* KCo4Te4 in No. 38: DFT-r2SCAN ΔH_f -0.22 eV atom⁻¹
* PtTe3 in No. 230: r²SCAN+rVV10 mass density 9.35 g/cc, decomposition energy (negative if stable) 60 meV atom⁻¹, cohesive energy 3.67 eV atom⁻¹, DOS at E_F 0.54 per eV per atom
* Na5Ca3Pd in No. 189: DFT-r2SCAN mean atomic volume 35.3 Å^3/atom
* Cu7Cd6 in No. 217: DFT-r2SCAN mass density 9.14 g/cc, cohesive energy 2.55 eV atom⁻¹, DOS at E_F 0.398 per eV per atom
* HfV3O8 in Pca21: r²SCAN+U mass density 6.23 g/cc, decomposition energy (negative if stable) 16 meV atom⁻¹
* Sc6Ni18Ge11 in No. 71: DFT-r2SCAN fraction of the positive contribution to thermal expansion canceled by modes with negative Grüneisen parameters at 300 K (r2SCAN) 0.00 %, r2SCAN full-QHA average linear CTE at 300 K 13.6 10⁻⁶/K, thermal expansion mismatch (r2SCAN mean α_L over 300–1000 K vs. 8 × 10⁻⁶/K) 5.4 10⁻⁶/K
* ZrSn2O6 in No. 162: DFT-r2SCAN electronic part of the relative permittivity at the r²SCAN level 4.33
* Cs2KSb in No. 194: HSE06+D3 magnetization M 0.00 μB per atom